Calculated properties

Ga7N2P2As3 (R3m), under biaxial strain of +0.75% in the (0001) plane | r2SCAN meta-GGA | energy relative to the unstrained structure 1.266 meV/atom | average in-plane stress (tensile positive) 1.422 GPa